Sc3Tl2InSe6 in C2/m
functional: PBEsol
remark: doubtful: the gap is so narrow that the bands may be inverted
CBM effective mass: 0.74 m₀

PtPdSrBaH₈ in Cm
functional: optB88-vdW
CBM effective mass: 0.33 m₀

Al₃Ga₃InP₇ in R3m
functional: PBEsol
CBM effective mass: 0.37 m₀

NaKSeS in P3m1
functional: SCAN
CBM effective mass: 0.27 m₀

Zn₃Se₂Te in P3m1
functional: PBEsol
CBM effective mass: 0.08 m₀

Zn4SSe2Te in R3m
functional: PBEsol+D3(BJ)
CBM effective mass: 0.11 m₀

BiAg₅Ba₂Se₅S in Cm
functional: PBEsol
CBM effective mass: 0.50 m₀

Y2ScAlS6 in R3
functional: r2SCAN+D3(BJ)
CBM effective mass: 1.19 m₀

Hf₃S₅Se in Cm
functional: r2SCAN+rVV10
remark: doubtful
CBM effective mass: 0.60 m₀

Au₂Ag₂Br₃Cl₅ in P1
functional: rVV10
CBM effective mass: 1.16 m₀

HfMg₄SiO₈ in F-43m
functional: r²SCAN
CBM effective mass: 0.40 m₀

InNaI₄ in I-4
functional: LMBJ
remark: doubtful
CBM effective mass: 3.53 m₀

AuNaF₆ in R-3
functional: PBEsol
remark: doubtful
CBM effective mass: 2.10 m₀

AlIn₄As₂P₃ in Imm2
functional: AM05
CBM effective mass: 0.05 m₀

CdNa₂GeSe₄ in I-4
functional: LDA
CBM effective mass: 0.21 m₀

Sc₂LiO₃H in Immm
functional: PBEsol
CBM effective mass: 0.70 m₀

NbAl₂KO₆ in R3
functional: OFR2
CBM effective mass: 2.03 m₀

Cd₂Li₂BrCl₅ in P1
functional: r²SCAN
CBM effective mass: 0.43 m₀

Sr₄AsI₅ in C2/m
functional: rev-vdW-DF2
remark: doubtful
CBM effective mass: 0.47 m₀

Sn₃Te₂I₂ in C2/m
functional: r2SCAN+rVV10
CBM effective mass: 0.23 m₀

WMo2S5Se in P3m1
functional: PBEsol+SOC
CBM effective mass: 0.63 m₀

K3SbS2Se2 in Fmm2
functional: MN15-L
CBM effective mass: 0.46 m₀

BiSr₂SbO₆ in R-3
functional: r²SCAN
CBM effective mass: 0.47 m₀

TiHfAl₄O₁₀ in Amm2
functional: r2SCAN+D3(BJ)
CBM effective mass: 3.98 m₀

Ba3Ca3Se5S in Cm
functional: r²SCAN
remark: doubtful
CBM effective mass: 0.42 m₀

BiGaK₂O₄ in P2/m
functional: PBEsol
CBM effective mass: 0.59 m₀

W₂Y₂Se₉ in P-1
functional: r²SCAN
CBM effective mass: 1.14 m₀

KYSSe in R3m
functional: r²SCAN
CBM effective mass: 0.56 m₀

Sr4Mg2Sb3As in Cm
functional: WC
CBM effective mass: 0.28 m₀

AlRaO₆I in P312
functional: r²SCAN
CBM effective mass: 0.54 m₀

YLi₂O₆I in R-3
functional: mBEEF
CBM effective mass: 1.04 m₀

Ga₃Hg₃Te₂SeI₃ in P31m
functional: PBEsol+D4
CBM effective mass: 0.11 m₀